Calculated properties

Q: What does DFT-HSE06 give for a neutral missing Ge atom in CrNiGe [No. 63] (24-atom supercell, elemental reference states) (remark: doubtful: it includes the strain energy of another functional's geometry)?
A: The ΔE_f is 1.3 eV.

Q: What does DFT-HSE06 give for neutral antisite Al on the Ga sublattice (site 3 of 3) in Sc₂Ga₈Al [No. 123] (44-atom supercell, elemental reference states) (remark: doubtful: it includes the strain energy of another functional's geometry)?
A: The ΔE_f is 0.1 eV.

Task: estimate the SCAN+rVV10 result for a neutral Ge vacancy (site 5 of 5) in Ge5S2Se2Te [Cm] (30-atom cell, from the pure elements) (remark: doubtful: it includes the strain energy of another functional's geometry).
Answer: ΔE_f 0.3 eV

Task: estimate the SevenNet-l3i5 (machine-learned potential) result for a neutral missing C atom (next to 3 Nb and 3 Ti) in Ta₂Nb₂TiC₅ [No. 160] (40-atom supercell, elemental reference states).
Answer: ΔE_f 0.5 eV

Task: estimate the r²SCAN+D3(BJ) result for neutral antisite Ir on the Ru sublattice in MgTaRuIr [No. 216] (32-atom supercell, elemental reference states) (remark: doubtful).
Answer: ΔE_f 0.0 eV

Task: estimate the SevenNet-l3i5+D3(BJ) (machine-learned potential) result for neutral antisite P on the As sublattice (site 1 of 5) in InGa₆P₂As₅ [No. 44] (28-atom supercell, elemental reference states).
Answer: ΔE_f -0.2 eV

Q: What does MACE-MPA-0 (machine-learned potential) give for a neutral missing Al atom (site 1 of 4) in BaAl₄Se₇ [No. 7] (24-atom supercell, elemental reference states)?
A: The ΔE_f is 3.3 eV.

Task: estimate the r²SCAN+rVV10 result for neutral antisite Zn on the Be sublattice in BeCdZn₂S₄ [No. 160] (32-atom supercell, elemental reference states).
Answer: ΔE_f 0.1 eV

Task: estimate the vdW-DF2 result for a neutral Si-on-Ge antisite in GeSi7 [Pmn21] (32-atom cell, Si-rich) (remark: doubtful: it includes the strain energy of another functional's geometry).
Answer: ΔE_f 0.2 eV

Task: estimate the MS0 result for a neutral Pt vacancy in PtPd4Se8 [R-3m] (52-atom cell, from the pure elements) (remark: doubtful: it includes the strain energy of another functional's geometry).
Answer: ΔE_f -0.6 eV

Q: What does DFT-r2SCAN give for neutral C at an interstitial site in Au₇AgGa₂Sb₂ [No. 139] (24-atom supercell, elemental reference states)?
A: The ΔE_f is 3.0 eV.

Q: What does rev-vdW-DF2 give for neutral antisite Mg on the Al sublattice in Mg₂IrAl₃ [No. 166] (24-atom supercell, elemental reference states) (remark: doubtful: it includes the strain energy of another functional's geometry)?
A: The ΔE_f is 0.6 eV.